First-principles data

We ran r2SCAN on VCu8 (I4/mmm) (remark: not the ground state) and found that its N(E) within ~0.2 eV of EF is 0.473 states/eV per atom, its spin polarization near EF is 21.22 % and its largest atomic spin magnetic moment is 2.124 Bohr magnetons. We ran vdW-DF on HfTiAg (P4/mmm) and found that its N(E) within ~0.2 eV of EF is 0.550 states/eV per atom. When Ga2 S2 Te1 (R-3m) (-2% biaxial strain parallel to (0001)) is calculated with rev-vdW-DF2, the N(E) within ~0.2 eV of EF is 0.261 states/eV per atom, the E_strain is 8.870 meV per atom and the ⟨σ∥⟩ (tension positive) is -3.078 GPa. We ran N12 on S1 Sb1 (C2/m) and found that its N(E) within ~0.2 eV of EF is 0.118 states/eV per atom.